* Cu2SSe3SiZn [Cm], under biaxial strain of +1.6% in the (001) plane, other dimensions fixed: PBE0 (remark: without LO-TO splitting) highest-frequency Γ mode without LO–TO splitting 459 cm^-1
* AlGaP2 [C2/m], under 0.5 GPa: PBEsol (remark: without LO-TO splitting) highest-frequency Γ mode without LO–TO splitting 466 cm^-1
* HfAuZn4 [P6/mmm]: SevenNet-0 (machine-learned potential) (remark: without LO-TO splitting) highest-frequency Γ mode without LO–TO splitting 209 cm^-1
* AlAs3Ga4P2 [R3m], under biaxial strain of -3% in the (0001) plane: SevenNet-l3i5 (machine-learned potential) (remark: without LO-TO splitting) highest-frequency Γ mode without LO–TO splitting 418 cm^-1